Calculated properties

compound	space group	case	functional	result
BaScP2O8	P-3m1	-	HSE06 hybrid DFT	density of states within about 0.4 eV of the Fermi energy 0.575 states/eV per atom
Mg4La3Sc	P4/mmm	-	DFT (PBEsol)	density of states within about 0.4 eV of the Fermi energy 1.050 states/eV per atom
BaLa8Ir4	C2/m	-	vdW-DF2	density of states within about 0.4 eV of the Fermi energy 0.937 states/eV per atom
Ti2NbRu6Al3	C2/m	neutral Al monovacancy (site 2 of 2), 24-atom simulation cell	HSE06 hybrid DFT	density of states within about 0.4 eV of the Fermi energy 0.569 states/eV per atom
CrNi2Rh	P4/mmm	-	DFT-LDA	density of states within about 0.4 eV of the Fermi energy 1.296 states/eV per atom; spin polarisation near the Fermi level 51.72 %; maximum local spin moment 1.824 Bohr magnetons
Y3Ir2Ga9	C2/m	-	DFT (PBEsol)	density of states within about 0.4 eV of the Fermi energy 0.262 states/eV per atom
Rh2NiAl4	R-3m	-	TASK	density of states within about 0.4 eV of the Fermi energy 0.279 states/eV per atom
SnMoTe4	P-6m2	neutral Sn monovacancy, 24-atom simulation cell	HSE06 hybrid DFT	density of states within about 0.4 eV of the Fermi energy 0.274 states/eV per atom